DFT (LDA) run on copper thiophosphate (Cu3PS4) (I-42m), Ge dopant on a P site, substitution level 1/4 (remark: doubtful: it includes the strain energy of another functional's geometry) finished: substitution energy = -0.3 eV
PET-OMat-S (machine-learned potential) run on CoNi2Cu5 (R3m) finished: elastic constant C44 = 52.12 GPa, Poisson's ratio (Hill average) = 0.324, longitudinal speed of sound in a polycrystal = 5.263 km/s, transverse speed of sound in a polycrystal = 2.685 km/s, elastic Debye temperature = 398.2 K
MS-PBEl run on Zr3O2(10-11) surface (R-3c), 6.9 Å slab finished: computed band gap = 0.0 eV
WC run on Al2InC (P63/mmc), Pb dopant on an In site, substitution level 1/8 (remark: doubtful: it includes the strain energy of another functional's geometry) finished: substitution energy = 0.3 eV
DFT (r2SCAN) run on VTi2Si3(010) surface (Amm2), 7.5 Å slab finished: surface energy = 2.1 J/m²
r2SCAN+D3(BJ) run on AtCl3 (Cmc21) (remark: doubtful: it relaxed to a cell whose proportions differ from the given one's by over 8%) finished: bulk modulus = 12 GPa
MACE-MPA-0 (machine-learned potential) run on In3Al2PSb4 (Cm) (remark: without LO-TO splitting) finished: top optical phonon = 376 cm⁻¹
DFT (PBEsol) run on RuCoGa2 (Fm-3m), (110) surface, 4.1 Å film finished: net moment = 0.4 μB per atom
DFT (r2SCAN) run on AlRu6Zr5 (Immm) finished: lattice constant a = 4.539 Å, lattice constant b = 6.455 Å, lattice constant c = 13.66 Å
DFT (r2SCAN) run on BaMg7Al5 (Cm), neutral Al vacancy (next to 3 Al and 7 Mg), 26-atom cell, from the pure elements finished: defect formation energy = 0.8 eV
HISS run on Sn2Te5(100) surface (C2/m), 17.5 Å slab finished: computed band gap = 1.4 eV
DFT (r2SCAN) run on PdCu7Sr8 (Amm2), dopants close together finished: density of states within about 0.4 eV of the Fermi level = 0.566 states/eV per atom
hybrid DFT (HSE06) run on ZnCd4S3Se2 (Cm) finished: computed band gap = 1.8 eV
BEEF-vdW run on Al7RhRu6 (P4/mmm) finished: density of states within about 0.4 eV of the Fermi level = 0.692 states/eV per atom
DFT (r2SCAN) run on Mg2Al2Se5 (P-3m1), sheet, 2 layers finished: ionization potential = 5.2 eV
HSEsol run on Ti3Zr5N8 (Cmm2) finished: density of states within about 0.4 eV of the Fermi level = 0.314 states/eV per atom
r2SCAN+rVV10+SOC run on Ir4BaGe6 (I-42m) finished: density of states within about 0.4 eV of the Fermi level = 0.230 states/eV per atom
DFT (PBEsol) run on FeIr5 (P4/mmm) finished: lattice constant a = 2.696 Å, lattice constant c = 11.19 Å
BEEF-vdW run on Ti2NbAl3 (P-3m1), (11-20) surface, 4.5 Å film finished: work function = 4.3 eV
BEEF-vdW run on AlYMgGe2 (P3m1), Cu dopant on a Ge site (next to 1 Al, 3 Mg and 3 Y), substitution level 1/12 finished: density of states within about 0.4 eV of the Fermi level = 0.274 states/eV per atom
hybrid DFT (HSE06) run on dicobalt germanide (Co2Ge) (Pnma), (100) surface, 7.4 Å slab finished: computed band gap = 0.0 eV [lab value: bulk Co2Ge (hexagonal, P63/mmc): band gap 0 eV (metallic, no gap)]
HSE06+D3(BJ) run on Ga8TeSe6S (P3m1), neutral vacant Ga site (site 3 of 8), 48-atom supercell finished: computed widest gap near the Fermi level = 0.680 eV, computed gap between filled and empty levels = 0.000 eV
PET-OMat-S (machine-learned potential) run on Al5Co4V(101) surface (P4/mmm), 8.3 Å slab finished: surface energy = 2.5 J/m²
DFT (r2SCAN) run on MoHf5N6(10-10) surface (P-62m), 9.2 Å slab finished: mean distance to the nearest neighbour = 2.154 Å, distance between the film's outermost nuclei = 7.612 Å, shortest distance between two atoms = 2.047 Å
r2SCAN+D3(BJ)-ATM run on NbSe2Cl2 (P-1) finished: hole mass (harmonic mean over directions) = 2.404 m_e
rev-vdW-DF2 run on famatinite (Cu3SbS4), Hf dopant on a Sb site, substitution level 1/4 (remark: doubtful: it includes the strain energy of another functional's geometry) finished: substitution energy = -4.0 eV
hybrid DFT (HSE06) run on IrLiCs2Br6(11-20) surface (P-3m1), 14.9 Å slab finished: surface energy = 0.1 J/m²
rVV10 run on hafnium triselenide (HfSe3) (P21/m), two-dimensional structure, 2 monolayers finished: electron affinity = 5.3 eV
DFT (PBEsol) run on Ca3Ba3As2P4 (P-62m), Ga dopant on an As site, substitution level 1/6 finished: substitution energy = 1.7 eV
hybrid DFT (HSE06) run on Mn6Co5Ni (Immm), (001) surface, 12.0 Å film finished: work function = 4.0 eV
DFT (PBEsol) run on NiMnRh4Se12 (P-1) finished: net moment = 0.1 μB per atom
MS0 run on C11b Cr2Al (I4/mmm) finished: density of states within about 0.4 eV of the Fermi level = 0.629 states/eV per atom